Compound	Symmetry	Case	Functional	Remark	Result
thermal ALD of Ru on Ru(0001) from Ru(MeCp)2, then O2, then H2	-	doses: 10 Pa for 2 s then 100 Pa for 10 s then 100 Pa for 10 s, with 5 s purges	a mean-field microkinetic model on optB88-vdW//rev-vdW-DF2 (worse than guessing on published processes)	this model missed its lab check; the model has no sink for the precursor's carbon, so any that stays limits growth; no growth of Ru, with solid RuO2 favoured; that may be false, as this functional puts deposition too far uphill	net per-cycle Ru growth at 100 °C 0.00 atoms/nm²
(100) crystal face of the δ form of ZnCl$_2$	-	reaction Zn* + 2 Cl* + 2 CH4(g) → Zn vacancy + Zn(CH3)2(g) + 2 HCl(g) at a top Zn atom (originally bonded to 4 Cl), simulation cell with a 1.82 nm² cross-section parallel to the surface	ωB97M-V//r²SCAN+rVV10	r2SCAN+rVV10 missed its lab check on which materials etch	energy of the overall reaction per atom removed 5.58 eV
low-density a-InGaZnO$_4$ (ρ = 5.24 g/cm³)	-	O atom (bonded to 1 Ga and 2 Zn; 3.16 Å from the defect) at interstitial H (charge -1; as a hydroxyl; nearest metals Zn at 2.3 Å, Zn at 2.6 Å, In at 2.9 Å, In at 3.0 Å and In at 3.3 Å)	r²SCAN	not checked against measurements; a learned potential made the glass; metals trap two of the electrons, and in HSE06 such forms are almost never as stable as charge +1; without the cell's charged background, about 0.2 eV higher per unit of positive charge; with the core hole its sign may differ	initial-state chemical shift of the O 1s binding energy from its mean in the defect-free film -0.14 eV; O 1s binding energy shift in the initial-state approximation, relative to the same atom without the defect -0.02 eV
elementary step HCOOH* → COOH* + H* over Mo(110) in the presence of 1.7 adsorbed PhEt molecules per nm²	-	1.75 nm² cell, PhEt: ethylbenzene	harmonic transition-state theory on rev-vdW-DF2	this method missed its lab check on clean surfaces' barriers; the barrier may be too high, as the path starts above the reactants' lowest state; the search may have missed a lower arrangement of the layer	200 °C forward rate constant, log10(k/s⁻¹) 9.8; 300 °C forward rate constant, log10(k/s⁻¹) 10.4; 400 °C forward rate constant, log10(k/s⁻¹) 10.9; base-10 logarithm of the per-site reverse rate constant in s⁻¹ at 300 °C and unit coverages 4.1
the gas-phase reaction GeH2(NHMe2) → GeH2 + HNMe2	-	-	PBE0-D3(BJ)	not checked against measurements	bond dissociation energy at 298 K (as an enthalpy) 124.2 kJ/mol; ΔrS(298 K, 1 bar) 154 J/(mol K)
wurtzite aluminum nitride	-	N vacancy defect (VN), charge -2, spin 1/2, about Cs symmetry, nucleus: N with 4 Al at 1.87 to 2.02 Å, 2.02 Å from the atom with the most spin, mean of 2 alike	HSE06	the sign means little, as η is near 1	e²Qq/h (¹⁴N) -0.40 MHz; EFG asymmetry parameter η 0.98
gaseous SiMe(NH2)2	-	name: diamido(methyl)silicon	r²SCAN-D4//ωB97X-D3(BJ)	not checked against measurements	vertical ionisation energy (VIE) 6.81 eV; adiabatic ionization energy 5.51 eV; vertical first electron affinity -0.01 eV; AEA 0.56 eV; vertical detachment energy of the anion 1.44 eV
gas-phase ion-pair formation e⁻ + In(OiPr) → In⁺ + OiPr⁻ + e⁻	-	-	B2GP-PLYP-D3(BJ)//ωB97X-D3(BJ)	not checked against measurements	0 K thermochemical threshold energy 7.55 eV
Zr	P63/mmc	Ni migration by the vacancy mechanism, on Zr's site, paired with a vacancy of Zr	RPBE on r²SCAN geometries	the same calculation in r2SCAN missed its lab check on differences between solutes	diffusion activation energy at the equilibrium vacancy concentration 2.57 eV; activation energy of diffusion at a fixed vacancy concentration 0.51 eV
aqueous [Ru(NO3)(H2O)5]⁺	-	octahedral, singlet, ligand bound by 1 O; ligand, in any protonation state: nitrate	B3LYP-D4/C-PCM with 12 explicit outer waters	-	mean coordination bond length ⟨Ru–O_lig⟩ 2.088 angstrom; Ru–water bond distance (avg.) 2.140 angstrom; number of H-bonds donated to outer-shell waters 8; number of solute–outer water hydrogen bonds with the solute as acceptor 4
Σ5 (210)[001] symmetric tilt grain boundary in fcc Cu	-	tension ⊥ GB, T = 0 K, fixed lateral cell, 30-site bicrystal, min. width 3.6 Å, GB–GB distance 12 Å, E$_{cut}$ 520 eV, ε vs. clean bicrystal length, tension > 0	RPBE	not fully relaxed	normal stress σ$_n$ (ε = 18.75%) 10.4 GPa; normal stress σ$_n$ (ε = 19.5%) 9.7 GPa; normal stress σ$_n$ (ε = 21%) 10.0 GPa
SiHBr$_3$* → SiHBr$_2$* + Br* on the Si-terminated (10-11) surface of hexagonal MoSi$_2$	-	-	harmonic transition-state theory on r²SCAN+rVV10//rev-vdW-DF2	the same calculation in rev-vdW-DF2 missed its lab check on barriers; the saddle is mainly another motion than the bond's breaking; further bonds break past the saddle	200 °C forward rate constant, log10(k/s⁻¹) 9.3; 300 °C forward rate constant, log10(k/s⁻¹) 9.8; 400 °C forward rate constant, log10(k/s⁻¹) 10.2; log10 of the reactive sticking coefficient at 300 °C -2.8
bare Si(100) in the p(2×2) buckled-dimer reconstruction	-	O atom (bonded to H and C) of intact adsorbed EtCOOH, at a coverage of 0.85/nm²	HSE06 ΔSCF on r²SCAN+rVV10 geometries	-	E$_B$(O 1s) (adsorbate-free surface E$_{vac}$ = 0, calibrated to one experimental line) 537.13 eV
baddeleyite-type hafnium oxide	-	Cd incorporated on the Hf sublattice (CdHf), ground-state configuration in each charge state	r²SCAN	not checked against measurements	P$_{min}$ (q = 0), lowest principal value of the elastic dipole tensor P$_{ij}$ (P > 0 for expansion) 3.9 eV; second-largest principal component of the elastic dipole tensor for charge state 0 (positive if the defect expands the lattice) 12.1 eV; elastic dipole tensor, max. principal value (q = 0, > 0 for expansion) 15.3 eV
a-InGaZnO (In:Ga:Zn = 1:1:4)	-	Ga atom (with a share of the trapped electrons; neighbours O at 1.84, 1.86 and 1.90 Å; nearest metal Zn at 2.51 Å; 1.63 Å from the defect) at an O vacancy (charge 0; the missing O was bonded to 1 Ga and 2 Zn; nearest metals Zn at 1.5 Å, Ga at 1.6 Å, Zn at 1.8 Å, Zn at 3.4 Å and In at 3.6 Å)	r²SCAN ΔSCF	not checked against measurements; a learned potential made the glass	ΔE$_B$(Ga 2p) with respect to the pristine-film Ga average -0.62 eV
AlF* → Al* + F* step on the (110) surface of CoAl with mixed Al/Co termination	-	-	rev-vdW-DF2	this method missed its lab check	energy barrier for the surface reaction from the adsorbed initial state 1.45 eV; E$_{TS}$ relative to the gas-phase reactant -1.39 eV
bare anatase TiO2(101)	-	surface Ti atom (bonded to 5 O, and to O of the adsorbate; 0.7 Å below the adsorbate-free surface's top heavy atom; one of 2 alike) beside reacted hexafluoroacetylacetone (enol) (split into C5HF6O2 (on Ti) and H (on O)), coverage 0.86 per nm²	PBEsol ΔSCF on r²SCAN+rVV10 geometries	its lab check passed, but had no case like this; its calibration, in a metal, may not carry over; other products may be lower; less sure, as electrons probably drifted into a level that the hole pulls down; less sure for a transition metal in a compound	E$_B$(Ti 2p3/2) (adsorbate-free surface E$_{vac}$ = 0, calibrated to one experimental line) 462.94 eV
amorphous Ta$_2$O$_5$ with 4.7×10¹⁴ OH/cm²	-	reaction OH* + Hacac → acac* + H2O (Hacac = acetylacetone (enol)), at a gas pressure of 10 Pa, in a 1.27 nm² simulation cell	transition-state theory on r²SCAN+rVV10	this method missed its lab check on sticking probabilities; one patch of a glass that a learned potential made; the slab has a lower form	log10 of the net turnover frequency in s⁻¹ at 150 °C, neglecting competing reactions 4.4; log10 of the net turnover frequency in s⁻¹ at 250 °C, neglecting competing reactions 4.4; log10 of the net turnover frequency in s⁻¹ at 350 °C, neglecting competing reactions 4.3; log10 of the net turnover frequency in s⁻¹ at 450 °C, neglecting competing reactions 4.2
gallium–rhenium neutral-atom pair in isolation	-	lowest-energy electronic solution found, vs. two non-interacting atoms	scalar-relativistic CCSD(T)	not checked against measurements; lacks spin-orbit coupling, which matters here; less sure, as one determinant describes the pair poorly	interaction potential at an internuclear distance of 1.4 Å 30.06 eV
isolated slab with 5 metal-atom layers built from bulk P21/c ZrO$_2$ in the (111) orientation	-	4 HF(ads) per side per cell, cell area 49 Å²	r²SCAN+rVV10	not checked against measurements	mean d(M–H$_2$O) for surface H$_2$O bonded to 1 cation 2.20 angstrom; average Bader charge of surface H$_2$O bonded to 1 cation 0.05 e
amorphous SiO$_2$ with a surface Si-CH$_3$ density of 4.1 nm⁻²	-	etch step (*O)2Si(CH3)2 + HCl(g) → (*O)2SiCl(CH3) + CH4(g) (HCl replacing CH3), reacting Si: initial d(Si-O) = 1.64, 1.65 Å, d(Si-C) = 1.84, 1.85 Å, 1.84 Å bond broken, 1.45 nm² supercell	HSE06-D3(BJ)//r²SCAN+rVV10	r2SCAN+rVV10 missed its lab check on barriers; may include the release of crowding strain; one patch of a glass that a learned potential made; one site of one small amorphous model	E$_{act}$ (adsorbed reactants → TS) 1.88 eV; energy of the transition state with respect to the infinitely separated reactants 1.55 eV; reverse activation barrier with respect to the adsorbed final state 3.07 eV
the gas-phase reaction BiI3 + H2O → BiI2(OH) + HI	-	-	r²SCAN-D4//ωB97M-V	not checked against measurements; the saddle lies below the separated products; the barrier from the reactants' complex may be much higher	enthalpy of activation at 298 K (one step, relative to separated reactants) 62.7 kJ/mol
bixbyite indium oxide	Ia-3	H in an interstitial position next to an O self-interstitial ($\mathrm{H_{i}}$–$\mathrm{O_{i}}$), charge 0, spin 1/2, about C1 symmetry, nucleus: O with 2 In at 2.13 to 2.18 Å and 1 O at 2.42 Å, part of the defect and with the most spin	HSE06	this charge is never the stable one	isotropic hyperfine interaction with the oxygen-17 nucleus -39.0 MHz; ¹⁷O anisotropic hfi parameter (A∥ − a)/2 -119 MHz; ¹⁷O NQCC -13.9 MHz; EFG asymmetry parameter η 0.24; net spin within the atom's Voronoi cell 0.787 electrons; s-projected spin magnetization within the atom's PAW sphere 0.011 electrons
clean (001) surface of C54-TiSi$_2$	-	reaction Hf(NO3)4 → HfN3O10* + NO2* (in which further bonds part too), cell footprint 1.57 nm²	rev-vdW-DF2//r²SCAN+rVV10	not checked against measurements; a structure isn't fully relaxed; other bonds change too; the slab has a lower form	reaction energy from the separated reactants to the adsorbed products, with the surface annealed -9.49 eV
the gas-phase reaction Ga(acac)3 + HF → GaF(acac)2 + Hacac	-	acac: acetylacetonato	transition-state theory on PBE0-D3(BJ)	not checked against measurements; the barrier from the reactants' complex may be much higher	log10(k$_{obs}$/s⁻¹) under pseudo-first-order conditions, 100 Pa co-reactant, 200 °C -3.9; log10(k$_{obs}$/s⁻¹) under pseudo-first-order conditions, 100 Pa co-reactant, 300 °C -2.8; log10(k$_{obs}$/s⁻¹) under pseudo-first-order conditions, 100 Pa co-reactant, 400 °C -2.0
gaseous ZrCl(NMe2)	-	name: chloro(dimethylamido)zirconium	PBE0-D3(BJ)//ωB97X-D3(BJ)	not checked against measurements; a ground state's spin is unsure	vertical ionisation energy (VIE) 6.44 eV; adiabatic ionization energy 6.18 eV; vertical first electron affinity 0.63 eV; AEA 0.70 eV
the gas-phase dissociative electron attachment e⁻ + OsBr3 → OsBr2⁻ + Br	-	-	PBE0-D3(BJ)//ωB97X-D3(BJ)	not checked against measurements	0 K thermochemical threshold energy -0.03 eV
gaseous AlCl3(C2H4)	-	-	PBE0-D3(BJ)	-	interatomic distance between the central aluminum atom and the chlorine atom of the ligand 2.100 angstrom; interatomic distance between the central aluminum atom and the carbon atom of the ligand 2.508 angstrom; q$_{IAO}$ of the central Al 0.99 e; QTAIM atomic charge q(Al) at the central atom 2.41 e
niobium	Im-3m	Mo at a substitutional site next to the vacancy (MoNb–VNb), in the energetically most favorable arrangement on its migration route	r²SCAN	a rival form or path lies close; the same calculation in PBEsol missed its lab check	lowest eigenvalue of the elastic dipole tensor (positive for lattice expansion) -11.5 eV; middle principal value of the elastic dipole tensor P$_{ij}$ (positive = expands the crystal) -11.3 eV; maximum eigenvalue of the elastic dipole tensor P$_{ij}$ (positive = expansive) -11.3 eV
HCOO* dissociation to CO$_2$* + H* on CO/Rh(111) with 6.0 CO species/nm²	-	1.01 nm² of surface per periodic cell	optB88-vdW//rev-vdW-DF2	not checked against measurements	reaction energy with each species adsorbed separately 0.13 eV
the reaction Al(CH3CH(CH2)CH3)2(CH3)* → Al(CH3CH(CH2)CH3)2* + CH3* on Al-terminated γ-TiAl(110)	-	-	harmonic transition-state theory on optB88-vdW//rev-vdW-DF2	the same calculation in rev-vdW-DF2 missed its lab check on barriers	200 °C forward rate constant, log10(k/s⁻¹) 12.5; 300 °C forward rate constant, log10(k/s⁻¹) 12.5; 400 °C forward rate constant, log10(k/s⁻¹) 12.6; base-10 logarithm of the per-site reverse rate constant in s⁻¹ at 300 °C and unit coverages 9.7; log10 of the reactive sticking coefficient at 300 °C 0.0
gas-phase reaction ZrCp2Cl2 + HF → ZrCpFCl2 + CpH	-	-	PBE0-D3(BJ)	-	magnitude of the imaginary frequency at the transition state 801 cm^-1; R$_{TS}$(F-H) for bond breaking 1.231 angstrom; R$_{TS}$(Zr-C) for bond breaking 3.661 angstrom; C-H distance of the forming bond at the TS 1.324 angstrom; Zr-F distance of the forming bond at the TS 2.079 angstrom